formula & space group & case & theory & remark & result \\
\hline
PtCu3Al4 & Im-3m & - & PBEsol & - & volume 13.3 Å³/atom \\
NbNiSi2 & P4/nmm & - & PET-OMat-S (machine-learned potential) & - & volume 13.9 Å³/atom \\
Sc$_2$PtPd & - & slab model of the (110) surface, about 9 Å thick, with Ru for the outermost Pd & HSE06 & - & computed band gap 0.00 eV \\
CuHg2BS4 & I-4 & (100) surface, 10.9 Å film & HSE12+SOC & - & electron affinity 4.84 eV \\
orthorhombic MgZn$_2$SSe$_2$ & Imm2 & (100)-oriented surface, 9.9 Å film & HSE12 & - & computed band gap 3.52 eV \\
tetragonal Mg$_2$PbSiP$_4$ & I-4 & - & PET-OMat-S+D3(BJ) (machine-learned potential) & - & transverse speed of sound in a polycrystal 2.773 km/s; elastic Debye temperature 324.0 K \\
tetragonal LaAuBi$_2$ & P4/nmm & Y-on-La substitution, 1 in 8 & r2SCAN & - & density of states within about 0.4 eV of the Fermi level 0.389 states/eV per atom \\
orthorhombic Y$_2$Sc$_3$InN$_6$ & Pmmm & Si-on-In substitution, 1 in 4 & r2SCAN+D3(BJ)-ATM & - & computed widest gap near the Fermi level 0.959 eV; computed gap between filled and empty levels 0.000 eV \\
monoclinic InGa$_5$AsSb$_5$ & P2 & neutral missing Ga atom (site 1 of 3), 24-atom cell, from the pure elements & PBEsol & doubtful: the k-mesh, or the interpolation on it, may be too coarse & formation energy 1.78 eV \\
rhombohedral Si$_7$CGe$_6$ & R3 & Ga-on-Si substitution (site 3 of 3), 1 in 14 & MS2 & doubtful: it includes the strain energy of another functional's geometry & substitution energy 0.64 eV \\
trigonal Au$_4$AgIn$_3$Bi$_2$ & P3m1 & Sn-on-Bi substitution (11-fold site), 1 in 6 & PBEsol & - & density of states within about 0.4 eV of the Fermi level 0.380 states/eV per atom \\
monoclinic Lu$_2$SiGeO$_7$ & Cm & - & r2SCAN-L & - & hole mass (harmonic mean over directions) 2.987 m_e \\
wolframite InTaO$_4$ & P2/c & Ca-on-In substitution, 1 in 4 & r2SCAN & - & substitution energy -0.89 eV \\
rhombohedral Cd$_5$Zn$_2$S$_6$Se & R3m & neutral antisite Cd on the Zn sublattice (next to 4 S), 42-atom cell, from the pure elements & LDA & doubtful: it includes the strain energy of another functional's geometry & formation energy 0.02 eV \\
monoclinic LaTl$_5$Te$_4$ & C2/m & (100)-oriented surface, 9.9 Å film & r2SCAN & - & electron affinity 2.54 eV \\
rhombohedral Au$_2$SnSb$_2$ & R-3m & neutral missing Au atom, 35-atom cell, from the pure elements & PBEsol & - & formation energy 0.74 eV \\
BaMgY2O5 & Immm & - & LDA & doubtful: it includes the strain energy of another functional's geometry & formation energy -3.51 eV/atom \\
MgH4O2At2 & C2/m & N substituting for O, 1 in 8 & PBEsol & - & substitution energy 3.93 eV \\
Zr3Nb2MoN6 & P-6m2 & O substituting for N (site 2 of 3), 16.7% O & optB86b-vdW & - & density of states within about 0.4 eV of the Fermi level 0.403 states/eV per atom \\
Ti2AlC MAX phase & P63/mmc & O substituting for C, 1 in 8 & HSE06 & - & substitution energy -3.14 eV \\
hexagonal YRh$_3$B$_2$ & P6/mmm & N-on-B substitution, 1 in 12 & HSE12s & - & density of states within about 0.4 eV of the Fermi level 0.291 states/eV per atom \\
BaH2TeO2F4 & Pmn21 & (100) surface, 4.1 Å film & r2SCAN+D3(BJ)-ATM & - & electron affinity 1.43 eV \\
orthorhombic SrSiO$_3$ & Pna2$_1$ & - & PBEsol & doubtful & hole mass (harmonic mean over directions) 5.384 m_e \\
tetragonal Ti$_4$NbGe$_3$ & I4/mcm & (101)-oriented surface, 11.3 Å film & rev-vdW-DF2 & - & work function 3.89 eV \\
rhombohedral Sc$_2$Zr$_3$Zn$_2$ & R3m & - & PBEsol & - & density of states within about 0.4 eV of the Fermi level 0.766 states/eV per atom \\
KLaSSe & R3m & (11-20) surface, 10.8 Å film & r2SCAN+SOC & - & ionization potential 4.46 eV \\
Hf$_2$PtSe$_4$Te$_2$ & - & neutral antisite Pt on the Se sublattice (site 3 of 4) in a sheet, 27-atom cell & mTASK & - & electron affinity 4.53 eV \\
trigonal Zr$_3$RuRh$_2$ & P-3m1 & - & PET-OMAD-S (machine-learned potential) & - & elastic constant C44 26.57 GPa; Poisson's ratio (Hill average) 0.417; longitudinal speed of sound in a polycrystal 4.763 km/s; transverse speed of sound in a polycrystal 1.799 km/s; elastic Debye temperature 235.9 K \\
rhombohedral GaAl$_2$B$_2$As$_5$ & R3m & (11-20)-oriented surface, 7.5 Å film & rMS-RPBEl & - & computed smallest direct gap 1.235 eV \\
triclinic LaTl$_5$S$_4$ & P-1 & - & AM05 & - & computed widest gap near the Fermi level 0.851 eV; computed gap between filled and empty levels 0.851 eV \\
tetragonal CaLa$_4$Ag$_5$ & P4/mmm & - & PET-MAD-S 1.6 (machine-learned potential) & without LO-TO splitting & highest zone-center phonon 157 cm-1 \\
orthorhombic MoCoNi$_2$ & Cmcm & (001)-oriented surface, 6.2 Å film & PBEsol & - & surface energy 2.61 J/m2 \\